Task: estimate the ωB97X-D3(BJ) result for the protolytic ligand exchange Zr(N(CH3)2)4 + CH3OH → Zr(N(CH3)2)3(CH3O) + HN(CH3)2 in the gas phase.
Answer: Zr–N bond distance (reacting bond, first reactant) 2.05 angstrom, MBO of the reacting Zr–N bond in reactant 1 0.90, Hirshfeld charge q_Zr in reactant 1 0.67 e, reacting H-O bond distance in reactant 2 0.96 angstrom and H–O Mayer bond order in the second reactant (reacting bond) 0.98

Q: What does B3LYP-D4/C-PCM give for the second transition state in the aqueous cleavage of the Zr-N bond of Zr(OH)3-NHZr(OH)3 (a cluster model of the oxidised surface of a nitride of Zr) by H3PO4 (3 further explicit waters, etchant at 1 mol/L, a path on which the metal first binds the new group; at this point: Zr-N breaks)?
A: The distance between the central Zr and the leaving N is 3.479 angstrom and the imaginary frequency (absolute value) is 68 cm^-1.

Task: estimate the B3LYP-D4/C-PCM result for the third transition state in the aqueous cleavage of the Zr-N bond of Zr(OH)3-NHZr(OH)3 (a cluster model of the oxidised surface of a nitride of Zr) by H2O2 (keeping its O-O bond) (3 further explicit waters, etchant at 1 mol/L, a path on which the metal first binds the new group; at this point: H transfer).
Answer: distance between the central Zr and the leaving N 2.359 angstrom and imaginary frequency (absolute value) 444 cm^-1